Computed values

hexagonal Sc₃WRe₅ (P6₃/mcm, #193) | DFT-r2SCAN | shear modulus: 77 GPa | Young's modulus: 208 GPa
tetragonal Sr₂Bi (I4/mmm, #139) | DFT-r2SCAN | shear modulus: 20 GPa | Young's modulus: 49 GPa
rhombohedral Tl₂Mo₃O₁₂ (R3̄, #148) | r²SCAN+U | shear modulus: 10 GPa | Young's modulus: 24 GPa
cubic RuPd₇Si₄ (P4̄3m, #215) | DFT-r2SCAN | shear modulus: 60 GPa | Young's modulus: 162 GPa
Sc7Ta8N16 (R-3m) | DFT-r2SCAN | shear modulus: 140 GPa | Young's modulus: 356 GPa
cubic PbSn₇Te₈ (Fm3̄m, #225) | r²SCAN+rVV10 | shear modulus: 31 GPa | Young's modulus: 76 GPa
monoclinic CuCrO₄ (P2₁/m, #11) | r²SCAN+U+rVV10 | shear modulus: 38 GPa | Young's modulus: 96 GPa
zinc-blende CoN | DFT-r2SCAN | shear modulus: 56 GPa | Young's modulus: 152 GPa
Y5Ru3 (P4/mmm) | DFT-r2SCAN | shear modulus: 32 GPa | Young's modulus: 82 GPa
K3Na(SO4)2 (P-3m1) | DFT-r2SCAN | shear modulus: 23 GPa | Young's modulus: 58 GPa
orthorhombic MgBeI₄ (I222, #23) | r²SCAN+rVV10 | shear modulus: 5 GPa | Young's modulus: 12 GPa
rhombohedral BiCoO₃ (R3c, #161) | DFT-r2SCAN | shear modulus: 72 GPa | Young's modulus: 185 GPa
monoclinic Mn₃Nb₈O₁₆ (Cm, #8) | DFT-r2SCAN | shear modulus: 59 GPa | Young's modulus: 155 GPa
monoclinic Nb₉C₆Sb₂ (Cm, #8) | DFT-r2SCAN | shear modulus: 99.4 GPa | Young's modulus: 253 GPa
KBa3Sr4Ir4Ta4O24 (P-43m) | DFT-r2SCAN | shear modulus: 91 GPa | Young's modulus: 237 GPa
tetragonal Cs₃Ga₂AlTe₆ (I4̄m2, #119) | r²SCAN+rVV10 | shear modulus: 18 GPa | Young's modulus: 44 GPa
CaHf2N2 (R-3m) | DFT-r2SCAN | shear modulus: 106 GPa | Young's modulus: 258 GPa
tetragonal Ni₃Cu₆Ag₂Au₂Al₆ (I4/mmm, #139) | DFT-r2SCAN | shear modulus: 48 GPa | Young's modulus: 129 GPa
trigonal Zr₂₄O₇N₂₀ (P3̄1m, #162) | DFT-r2SCAN | shear modulus: 95 GPa | Young's modulus: 233 GPa
Ba3SiO4(O2) (C2/c) | DFT-r2SCAN | shear modulus: 24 GPa | Young's modulus: 64 GPa
Cu6PtTe6 (P-31m) | r²SCAN+rVV10 | shear modulus: 19 GPa | Young's modulus: 50 GPa
Ca5Mg4N6 (C2/m) | DFT-r2SCAN | shear modulus: 62 GPa | Young's modulus: 153 GPa
tetragonal PdAu₃ (I4/mmm, #139) | DFT-r2SCAN | shear modulus: 29 GPa | Young's modulus: 81 GPa
Be4ZrN4 (C2/c) | DFT-r2SCAN | shear modulus: 128 GPa | Young's modulus: 320 GPa